DFT results

orthorhombic PrMgGa<sub>3</sub> in Cmcm / the free ion's multiplets / effective magnetic moment of the free f ion at 300 K: 3.6 μ_B